DFT results

Si-doped Σ13 (431)[$\bar{1}$11] symmetric tilt grain boundary in fcc Cu, Cu substitutional site, 2.2 Å off the boundary plane, 1 solute/0.98 nm² / r²SCAN (remark: this method missed its lab check) / segregation energy relative to a substitutional site in bulk Cu (negative = favorable segregation) -0.19 eV